Calculated properties

| Crystal | Space group | Method | Remark | Energy of mixing from RaAsH and RaPH in the R3m structure [meV/atom] |
|---|---|---|---|---|
| Ra4AsP3H4 | R3m | PBEsol+SOC | doubtful: it includes the strain energy of another functional's geometry | 1.964 |
| Ra2AsPH2 | Pm | DFT-HSE06 | doubtful: it includes the strain energy of another functional's geometry | 2.664 |